Calculated properties

the reaction Al(N(CH3)2)(MeCp)* → Al(MeCp)* + N(CH3)2* on Al/Sc-terminated Al3Sc(111) | RPBE//rev-vdW-DF2 | activation barrier from the adsorbed reactant 0.53 eV
decomposition of surface-bound SiBr2N(CH3)2 to surface-bound N(CH3)2 and SiBr2 on silicon-terminated Mo3Si(110) | optB88-vdW//rev-vdW-DF2 (remark: the same calculation in rev-vdW-DF2 missed its lab check) | activation barrier from the adsorbed reactant 0.60 eV
CoI(a) → Co(a) + I(a) dissociation step on the Si-terminated CoSi2(111) facet | r2SCAN+rVV10//rev-vdW-DF2 (remark: the same calculation in rev-vdW-DF2 missed its lab check) | activation barrier from the adsorbed reactant 0.31 eV
splitting of chemisorbed NbBr2 into adsorbed NbBr and a bromine adatom on Si-terminated NbSi2(10-12) | rev-vdW-DF2 (remark: this method missed its lab check; the surface itself rearranges) | activation barrier from the adsorbed reactant 0.38 eV
the reaction cyclo[C(CCH3)CHCH(O)CHCH]* → cyclo[C(CCH2)CHCH(O)CHCH]* + H* on Ru(10-11) | rev-vdW-DF2 (remark: this method missed its lab check) | activation barrier from the adsorbed reactant 0.33 eV
the reaction CH3N* → CH2N* + H* on Mo(111) | RPBE//rev-vdW-DF2 | activation barrier from the adsorbed reactant 0.52 eV
splitting of chemisorbed (CH3)3CN into adsorbed CH3C(CH2)(CH3)N and a hydrogen adatom on Si-terminated Mo5Si3(110) | rev-vdW-DF2 (remark: this method missed its lab check; the barrier may be too low, as DFT didn't follow the whole path) | activation barrier from the adsorbed reactant 1.62 eV
SiCl2N(C(CH3)(NCH3))(CH3)(a) fragmentation to SiClN(C(CH3)(NCH3))(CH3)(a) + Cl(a) on (011)-oriented IrSi with a terminating layer of Si (axes chosen so that b < a < c) | optB88-vdW//rev-vdW-DF2 (remark: the same calculation in rev-vdW-DF2 missed its lab check) | activation barrier from the adsorbed reactant 0.08 eV
surface reaction CH3CH2OH_ads → CH2CH2OH_ads + H_ads on single-crystal Co(0001) | r2SCAN+rVV10//rev-vdW-DF2 (remark: the same calculation in rev-vdW-DF2 missed its lab check) | activation barrier from the adsorbed reactant 0.93 eV | energy of the transition state relative to the gas-phase reactant 0.15 eV
reaction Ta((CH3)3CN)* → Ta(CH3C(CH2)(CH3)N)* + H* on N-terminated ε-TaN(10-11) | optB88-vdW//rev-vdW-DF2 (remark: the same calculation in rev-vdW-DF2 missed its lab check) | activation barrier from the adsorbed reactant 0.42 eV
formation of MoNF5* and H* from Mo(NH)F5* on the Mo/N-terminated β-Mo2N(001) slab | optB88-vdW//rev-vdW-DF2 (remark: the same calculation in rev-vdW-DF2 missed its lab check) | activation barrier from the adsorbed reactant 0.76 eV
the reaction Rh(cod)* → Rh(cyclo[CCH2CH2CHCHCH2CH2CH])* + H* on Rh(211), cod: 1,5-cyclooctadiene | optB88-vdW//rev-vdW-DF2 (remark: the same calculation in rev-vdW-DF2 missed its lab check) | activation barrier from the adsorbed reactant 0.32 eV
surface reaction CH3C(O)CHO_ads → CH3C(O)CO_ads + H_ads on single-crystal Cu(111) | rev-vdW-DF2 (remark: this method missed its lab check) | activation barrier from the adsorbed reactant 1.04 eV | energy of the transition state relative to the gas-phase reactant -0.09 eV
reaction CH3C* → CH3* + C* on Si-terminated TiSi(210) (axes b < c < a) | rev-vdW-DF2 (remark: this method missed its lab check) | activation barrier from the adsorbed reactant 2.10 eV
CH3 transfer from adsorbed Si(CH3)(OC(CH3)(CHC(CH3)(O))) to the Ni(111) surface leaving adsorbed SiOC(CH3)(CHC(CH3)(O)) | RPBE//rev-vdW-DF2 | activation barrier from the adsorbed reactant 1.46 eV
the reaction SiClOH* → SiOH* + Cl* on Si-terminated tetragonal MoSi2(112) | rev-vdW-DF2 (remark: this method missed its lab check) | activation barrier from the adsorbed reactant 0.35 eV
bond scission of adsorbed SiI3OCH(CH3)2 that gives CH3CH(CH3)O* and SiI3* on Si-terminated C54-type TiSi2(111) | optB88-vdW//rev-vdW-DF2 (remark: the same calculation in rev-vdW-DF2 missed its lab check; only an estimate, as no saddle converged) | activation barrier from the adsorbed reactant 0.58 eV | energy of the transition state relative to the gas-phase reactant -0.39 eV
decomposition of surface-bound CH2CH to surface-bound CH2 and CH on silicon-terminated NiSi2(111) | rev-vdW-DF2 (remark: this method missed its lab check) | activation barrier from the adsorbed reactant 1.99 eV
loss of one F atom from adsorbed SiFI2 to the Co/Si-terminated CoSi(100) surface, leaving SiI2* and F* | r2SCAN+rVV10//rev-vdW-DF2 (remark: the same calculation in rev-vdW-DF2 missed its lab check; the slab's lower magnetic state isn't used) | activation barrier from the adsorbed reactant 1.74 eV
the reaction CH3N(CH2)CH2* → CH3N(CH)CH2* + H* on Al/Ir-terminated IrAl(110) | rev-vdW-DF2 (remark: this method missed its lab check) | activation barrier from the adsorbed reactant 0.96 eV
reaction cyclo[CCCHCHCH]* → CHCHCHCC* on Ni-terminated δ-Ni2Si(100) (axes b < a < c) | RPBE//rev-vdW-DF2 | activation barrier from the adsorbed reactant 1.35 eV
the reaction CH3NH2* → CH3* + NH2* on Si-terminated tetragonal WSi2(112) | rev-vdW-DF2 (remark: this method missed its lab check) | activation barrier from the adsorbed reactant 1.58 eV | energy of the transition state relative to the gas-phase reactant 0.30 eV
splitting of chemisorbed CH3OH into adsorbed CH3O and a hydrogen adatom on Si-terminated TaSi2(10-12) | optB88-vdW//rev-vdW-DF2 (remark: the same calculation in rev-vdW-DF2 missed its lab check; the surface itself rearranges) | activation barrier from the adsorbed reactant 0.45 eV | energy of the transition state relative to the gas-phase reactant -0.16 eV
loss of one H atom from adsorbed AlHI to the Al/Ni-terminated NiAl(110) surface, leaving AlI* and H* | RPBE//rev-vdW-DF2 | activation barrier from the adsorbed reactant 0.08 eV
reaction (Cp)* → cyclo[CCHCHCHCH]* + H* on Ni/Si-terminated NiSi(010) (axes b < a < c) | r2SCAN+rVV10//rev-vdW-DF2 (remark: the same calculation in rev-vdW-DF2 missed its lab check; a much lower path may exist) | activation barrier from the adsorbed reactant 1.74 eV
the reaction AlHF2* → AlF2* + H* on Al-terminated Al3Ta(110) | optB88-vdW//rev-vdW-DF2 (remark: the same calculation in rev-vdW-DF2 missed its lab check; the top lies below the separated reactants or products) | activation barrier from the adsorbed reactant 0.64 eV | energy of the transition state relative to the gas-phase reactant -1.46 eV
reaction Ti(N(CH3)2)Cl* → TiCl* + N(CH3)2* on Al-terminated γ-TiAl(110) | optB88-vdW//rev-vdW-DF2 (remark: the same calculation in rev-vdW-DF2 missed its lab check) | activation barrier from the adsorbed reactant 1.11 eV
surface reaction SiHBr_ads → SiBr_ads + H_ads on single-crystal W(110) | rev-vdW-DF2 (remark: this method missed its lab check) | activation barrier from the adsorbed reactant 0.02 eV
splitting of chemisorbed AlH(CH3)2F into adsorbed AlH(CH3)2 and a fluorine adatom on Al-terminated Al3Ti(110) | optB88-vdW//rev-vdW-DF2 (remark: the same calculation in rev-vdW-DF2 missed its lab check) | activation barrier from the adsorbed reactant 0.51 eV
the reaction SiHOC(CH3)(CHC(CH3)(O))* → SiOC(CH3)(CHC(CH3)(O))* + H* on Ir(111) | rev-vdW-DF2 (remark: this method missed its lab check) | activation barrier from the adsorbed reactant 0.37 eV
CCCHCC* → CHCC* + C2* on Al/Rh-terminated RhAl(110) | rev-vdW-DF2 (remark: this method missed its lab check) | activation barrier from the adsorbed reactant 1.85 eV
CH3C(C)NC* → CH3CC* + CN* on Al/Co-terminated CoAl(110) | optB88-vdW//rev-vdW-DF2 (remark: the same calculation in rev-vdW-DF2 missed its lab check; the program warned about an electronic state) | activation barrier from the adsorbed reactant 0.75 eV